compound	space group	functional	hole effective mass (harmonic mean over directions) [m_e]
beryllium zinc cadmium selenide BeZnCd$_{2}$Se$_{4}$	P$\bar{4}$2m	MN15-L	0.369